At the SOGGA level, neutral interstitial zinc (Zn_i) in CaPt2SiZn in #129 (30-atom supercell, elemental reference states) (remark: doubtful: it includes the strain energy of another functional's geometry) shows a defect formation enthalpy ΔH_f of 1.49 eV.